First-principles data

Cu2ZnSiTe4(001)/RbErO2(0001) junction; r2SCAN+rVV10 with HSE06 band edges (remark: 4f levels left out); valence band offset (Cu2ZnSiTe4 relative to RbErO2): -0.269 eV; conduction band offset (Cu2ZnSiTe4 relative to RbErO2): -4.48 eV
Cs2O(0001)/Ba2ZrO4(001) junction; r2SCAN+rVV10 with HSE06 band edges; valence band offset (Cs2O relative to Ba2ZrO4): 2.44 eV; conduction band offset (Cs2O relative to Ba2ZrO4): 0.0963 eV
Fm-3m ZrO2(111) on P63/mmc MoTe2(0001); r2SCAN+rVV10 with HSE06 band edges; valence band offset (ZrO2 relative to MoTe2): -2.38 eV; conduction band offset (ZrO2 relative to MoTe2): 1.41 eV
interface of ZnxCd1−xSe (x = 0.0625) with Zn0.1875Cd0.3125Mg0.5Se, (001) orientation, at the in-plane lattice constant of Zn0.125Cd0.875Se; HSE06 with spin–orbit coupling; conduction band offset (Zn0.1875Cd0.3125Mg0.5Se relative to Zn0.0625Cd0.9375Se): 0.668 eV; valence band offset (Zn0.0625Cd0.9375Se relative to Zn0.1875Cd0.3125Mg0.5Se): 0.328 eV; theoretical band gap of Zn0.0625Cd0.9375Se: 1.41 eV; theoretical band gap of Zn0.1875Cd0.3125Mg0.5Se: 2.40 eV
cubic TaN(100)/Co2B(110); r2SCAN+rVV10; work of separation: 3.28 J m⁻²; shortest interatomic distance across the interface: 2.32 Å; CPD: -0.873 eV
CaF2(110)/SnO(001); r2SCAN+rVV10; work of separation: 0.292 J m⁻²; shortest interatomic distance across the interface: 3.37 Å; interface dipole Δ: 0.104 eV
Pnma Sb2Se3(100) on R-3m KYS2(10-14), fit 2; r2SCAN+rVV10; work of separation: 0.270 J m⁻²; shortest interatomic distance across the interface: 3.08 Å; interface dipole Δ: 0.134 eV
Ti3Al(10-10)/cubic CdSe(110) contact; r2SCAN+rVV10 with HSE06 band edges (remark: this method failed a lab check: a barrier's change between two metals on one substrate); n-type barrier height: -0.230 eV; p-type barrier height: 1.62 eV